First-principles data

1. amorphous In-Ga-O with In:Ga = 1:2, Ga atom (bonded to 4 O; to 5 O without the defect; 2.31 Å from the defect) at an O vacancy holding two H (charge 0; as two H on metals; the missing O was bonded to 4 Ga; nearest metals Ga at 1.6 Å, Ga at 2.1 Å, Ga at 2.3 Å, Ga at 2.3 Å and Ga at 3.2 Å): HSE06 on r2SCAN geometries (remark: such values missed their lab check; a learned potential made the glass) quadrupole coupling C_Q of ⁷¹Ga 17.8 MHz